DFT results

Q: What does PBE give for tetragonal HfZrC₂ (space group P4/mmm)?
A: The density ρ is 9.517 g/cc, the average nearest-neighbor distance is 2.340 Å, the a-axis length is 3.310 Å, the lattice constant c is 4.679 Å and the ⟨d⟩ from the Zr site to its 6 NNs is 2.340 Å.

Task: estimate the r2SCAN+rVV10 result for orthorhombic GaBN₂ (space group Pmm2).
Answer: density ρ 4.050 g/cc, average nearest-neighbor distance 1.541 Å, a-axis length 2.776 Å, cell parameter along the b axis 6.338 Å, lattice constant c 5.060 Å and ⟨d⟩ from the Ga site to its 3 NNs 1.801 Å

Q: What does PBE+D3(BJ) give for monoclinic ZrSnTe₄ (space group P2/m)?
A: The density ρ is 6.534 g/cc, the average nearest-neighbor distance is 2.904 Å, the a-axis length is 6.347 Å, the cell parameter along the b axis is 3.923 Å, the lattice constant c is 7.353 Å and the conventional unit-cell parameter β is 90.50 degrees.

Q: What does PBEsol give for zinc-blende carborundum?
A: The density ρ is 3.215 g/cc, the average nearest-neighbor distance is 1.888 Å, the a-axis length is 4.359 Å and the smallest separation between any silicon atom and another atom is 1.888 Å.
Experiment gives it a density of 3.15 g/cm³ (beta, single crystal) and a = 4.36 Å (β (cubic)).

Task: estimate the r2SCAN+D3(BJ) result for trigonal In₈Se₅S₃ (space group P3m1).
Answer: density ρ 5.144 g/cc, average nearest-neighbor distance 2.598 Å, a-axis length 3.966 Å, lattice constant c 33.40 Å and ⟨d⟩ from the In site to its 4 NNs 2.645 Å

Q: What does PBEsol give for tetragonal ScGa₂AlN₄ (space group P4̄2m)?
A: The density ρ is 4.689 g/cc, the average nearest-neighbor distance is 1.942 Å, the a-axis length is 4.579 Å, the lattice constant c is 4.516 Å and the ⟨d⟩ from the Sc site to its 4 NNs is 2.052 Å.

Q: What does PBE+D3(BJ) give for InB5N6 (space group P-62m)?
A: The density ρ is 3.482 g/cc, the average nearest-neighbor distance is 1.518 Å, the a-axis length is 4.651 Å, the lattice constant c is 6.439 Å and the ⟨d⟩ from the In site to its 3 NNs is 1.940 Å.

Q: What does rev-vdW-DF2 give for orthorhombic mercury(II) sulfide (HgS) (space group Cmcm)?
A: The density ρ is 8.640 g/cc, the average nearest-neighbor distance is 2.678 Å, the a-axis length is 3.752 Å, the cell parameter along the b axis is 12.52 Å, the lattice constant c is 3.809 Å and the ⟨d⟩ from the Hg site to its 5 NNs is 2.717 Å.
In the lab, HgS (red, P3121) shows a density of 8.09 g/cm³ (298 K).